Calculated properties

ZrSnPtSeS5 in Cm
functional: MS1
remark: doubtful: it includes the strain energy of another functional's geometry
mixing energy relative to ZrSnPtS6 and ZrSnPtSe6 in the Cm structure: -5.145 meV/atom